Computed values

At the r2SCAN+rVV10 level, MnPt₃Ga₂ in P-3m1, #164 (remark: not the ground state) shows an enthalpy of formation of -0.66 eV atom⁻¹.
At the rVV10 level, Al2TeS in C2/m shows an enthalpy of formation of -0.66 eV atom⁻¹.
At the PBEsol level, AuZnGe in F-43m, #216 shows an enthalpy of formation of -0.09 eV atom⁻¹.
According to PET-MAD-S 1.6+D3(BJ) (machine-learned potential), LiCa₂NSe in P4/mmm, #123 has an enthalpy of formation of -1.48 eV atom⁻¹.
At the SCAN level, TaHfWMo in F-43m, #216 (remark: doubtful: it includes the strain energy of another functional's geometry) shows an enthalpy of formation of 0.00 eV atom⁻¹.
According to r2SCAN, Ba₃SrZn₂Bi₂Sb₂ in Pm, #6 has an enthalpy of formation of -0.96 eV atom⁻¹.
At the HSE06 level, TiPdIrAu in I-4m2 shows an enthalpy of formation of -0.54 eV atom⁻¹.
According to PBEsol, ZrHfGa₆ in P4/mmm, #123 has an enthalpy of formation of -0.46 eV atom⁻¹.
At the WC level, Cs₂Au₂Se₃S in Amm2, #38 (remark: doubtful: it includes the strain energy of another functional's geometry) shows an enthalpy of formation of -0.58 eV atom⁻¹.
According to HSE06, Hf₂TiNbN₄ in P2/m, #10 has an enthalpy of formation of -1.60 eV atom⁻¹.
According to MACE-MPA-0 (machine-learned potential), LaOH in R-3m has an enthalpy of formation of -2.36 eV atom⁻¹.
According to LAK, Al₃PAs₂ in P3m1, #156 has an enthalpy of formation of -0.62 eV atom⁻¹.
At the r2SCAN level, pyrochlore Lu2Zr2O7 in Fd-3m shows an enthalpy of formation of -3.71 eV atom⁻¹.
According to r2SCAN, AgCuHgSnS4 in I-4 has an enthalpy of formation of -0.37 eV atom⁻¹.
According to HSE06, Y3AlO in Pm-3m (remark: doubtful: it includes the strain energy of another functional's geometry) has an enthalpy of formation of -1.46 eV atom⁻¹.
According to SCAN+rVV10, K₂YO₆Cl in Fm-3m, #225 has an enthalpy of formation of -1.34 eV atom⁻¹.
According to PBEsol, Mg2Hg5S7 in R3m has an enthalpy of formation of -0.54 eV atom⁻¹.
At the PET-OMAD-S (machine-learned potential) level, BaPdZn₂ in R-3m, #166 shows an enthalpy of formation of -0.40 eV atom⁻¹.
At the TM level, Sc2NbB6 in P6/mmm shows an enthalpy of formation of -0.97 eV atom⁻¹.
At the PBEsol+D3(BJ) level, GePb3C3Sn in Cm (remark: doubtful: it includes the strain energy of another functional's geometry) shows an enthalpy of formation of 1.13 eV atom⁻¹.
According to OFR2, La₂SbSe in R-3m, #166 has an enthalpy of formation of -1.80 eV atom⁻¹.
At the PBEsol+D3(BJ) level, SrZnAgSn₂ in I-4m2, #119 shows an enthalpy of formation of -0.42 eV atom⁻¹.
At the PET-OMat-S+D3(BJ) (machine-learned potential) level, Na₂CdSiSe₄ in I-4, #82 (remark: doubtful: it relaxed to a cell whose proportions differ from the given one's by over 8%) shows an enthalpy of formation of -0.76 eV atom⁻¹.
At the PBEsol level, YAsO₂S in P3m1, #156 shows an enthalpy of formation of -1.88 eV atom⁻¹.
At the r2SCAN level, TiW2Al2 in P4/mbm shows an enthalpy of formation of -0.09 eV atom⁻¹.
At the PBEsol level, ZrMoN in P4/nmm shows an enthalpy of formation of -1.27 eV atom⁻¹.
According to vdW-DF-cx, GaB₃N₂Sb₂ in Imm2, #44 (remark: doubtful: it includes the strain energy of another functional's geometry) has an enthalpy of formation of 0.37 eV atom⁻¹.
At the PET-OMAD-S (machine-learned potential) level, Hf₂GaC in R3m, #160 shows an enthalpy of formation of -0.79 eV atom⁻¹.
At the PET-OMat-S (machine-learned potential) level, Li₂ZnSnSTe₃ in Cm, #8 shows an enthalpy of formation of -0.64 eV atom⁻¹.
According to PBEsol, CsCaTlF₄ in I4mm, #107 has an enthalpy of formation of -2.92 eV atom⁻¹.
According to TPSS, PbSiAs₂ in I-42d, #122 has an enthalpy of formation of 0.02 eV atom⁻¹.
According to revTPSS, Nb3Ir in Pm-3n (remark: doubtful: it includes the strain energy of another functional's geometry) has an enthalpy of formation of -0.38 eV atom⁻¹.